DFT results

formula & functional & remark & result \\
\hline
cubic SrS (100) covered by SiC (100) (F-43m) & r²SCAN+rVV10 & - & work of interfacial separation 2.26 J m⁻²; minimum interfacial distance 1.85 Å; interface dipole barrier 4.07 eV \\
tetragonal ZrO2 (101) covered by monoclinic Ba2Bi2O5 (100) & r²SCAN+rVV10 & - & work of interfacial separation 1.07 J m⁻²; minimum interfacial distance 2.00 Å; interface dipole barrier -1.38 eV \\
F-43m AlP(111)A on P63mc ZnS(0001)B [4H polytype] & r²SCAN+rVV10 & - & work of interfacial separation 2.50 J m⁻²; minimum interfacial distance 2.26 Å; interface dipole barrier -0.622 eV \\
cubic Nb (100) covered by tetragonal MnIr (110) & r²SCAN+rVV10 & - & work of interfacial separation 4.66 J m⁻²; minimum interfacial distance 2.39 Å; ΔΦ (MnIr relative to Nb) 1.23 eV \\
orthorhombic YScO3 (001) covered by tetragonal BaTiO3 (110) & r²SCAN+rVV10 & - & work of interfacial separation 2.72 J m⁻²; minimum interfacial distance 2.05 Å; interface dipole barrier -0.246 eV \\
Fd-3m Lu2Ti2O7(100) on Ibam Ba2ZnBi2(010) & r²SCAN+rVV10 & - & work of interfacial separation 1.01 J m⁻²; minimum interfacial distance 2.47 Å; interface dipole barrier 0.625 eV \\
P4mm BaTiO3(110) on P42/mnm SnO2(100) & r²SCAN+rVV10 & - & work of interfacial separation 1.50 J m⁻²; minimum interfacial distance 2.01 Å; interface dipole barrier -1.80 eV \\
trigonal TiTe2 (0001) covered by hexagonal Zr (0001) & r²SCAN+rVV10 & - & work of interfacial separation 1.90 J m⁻²; minimum interfacial distance 2.85 Å; ΔΦ (Zr relative to TiTe2) -0.651 eV \\
cubic Si (100) covered by orthorhombic Sc2S3 (001), fit 3 & r²SCAN+rVV10 & - & work of interfacial separation 0.981 J m⁻²; minimum interfacial distance 2.28 Å; interface dipole barrier -0.804 eV \\
tetragonal MgF2 (100) covered by hexagonal Mg (10-11), fit 2 & r²SCAN+rVV10 & this method failed a lab check: work of separation & work of interfacial separation 0.521 J m⁻² \\
orthorhombic ZnCl2 (110) covered by cubic Ta (110), fit 3 & r²SCAN+rVV10 & this method failed a lab check: work of separation & work of interfacial separation 1.60 J m⁻² \\
hexagonal Ta3AlC2 (0001) covered by cubic Na (110) & r²SCAN+rVV10 & - & work of interfacial separation 1.59 J m⁻²; minimum interfacial distance 3.05 Å; ΔΦ (Na relative to Ta3AlC2) -2.11 eV \\
Fm-3m Au(111) on Cmc21 Rb2S3(110) & r²SCAN+rVV10 & this method failed a lab check: work of separation & work of interfacial separation 0.531 J m⁻² \\
rhombohedral ZnPdF6 (01-12) covered by orthorhombic FeAs2 (010) & r²SCAN+rVV10 & - & work of interfacial separation 1.68 J m⁻²; minimum interfacial distance 1.74 Å; interface dipole barrier -2.60 eV \\
tetragonal SnO (001) covered by tetragonal ZnSiAs2 (100) & r²SCAN+rVV10 & - & work of interfacial separation 0.316 J m⁻²; minimum interfacial distance 2.61 Å; interface dipole barrier 0.499 eV \\
trigonal Ba5Nb4O15 (0001) covered by hexagonal ZnO (11-20) & r²SCAN+rVV10 & - & work of interfacial separation 0.869 J m⁻²; minimum interfacial distance 2.04 Å; interface dipole barrier 2.22 eV \\
P-3m1 La2O2Se(0001) on Fm-3m HfO2(110), fit 2 & r²SCAN+rVV10 & - & work of interfacial separation 2.09 J m⁻²; minimum interfacial distance 2.08 Å; interface dipole barrier -0.613 eV \\
cubic ScF3 (100) covered by tetragonal FePt (001) & r²SCAN+rVV10 & this method failed a lab check: work of separation & work of interfacial separation 0.926 J m⁻² \\
cubic BaZrO3 (100) covered by cubic PbS (100) & r²SCAN+rVV10 & - & work of interfacial separation 1.30 J m⁻²; minimum interfacial distance 2.68 Å; interface dipole barrier 0.292 eV \\
monoclinic SrNb2O6 (010) covered by cubic Ge (110) & r²SCAN+rVV10 & - & work of interfacial separation 0.869 J m⁻²; minimum interfacial distance 1.92 Å; interface dipole barrier 1.13 eV \\
cubic Cu (110) covered by cubic Ni3Ge (110), fit 3 & r²SCAN+rVV10 & - & work of interfacial separation 4.78 J m⁻²; minimum interfacial distance 2.47 Å; ΔΦ (Ni3Ge relative to Cu) -0.272 eV \\
Fm-3m CaSe(100) on Fm-3m KBr(100) & r²SCAN+rVV10 & - & work of interfacial separation 0.237 J m⁻²; minimum interfacial distance 3.23 Å; interface dipole barrier 0.358 eV \\
cubic K3OI (100) covered by orthorhombic TcP3 (100) & r²SCAN+rVV10 & - & work of interfacial separation 0.889 J m⁻²; minimum interfacial distance 1.88 Å; interface dipole barrier 2.88 eV \\
monoclinic MgWO4 (010) covered by orthorhombic Ba2ZnAs2 (010) & r²SCAN+rVV10 & - & work of interfacial separation 0.966 J m⁻²; minimum interfacial distance 2.73 Å; interface dipole barrier -0.775 eV \\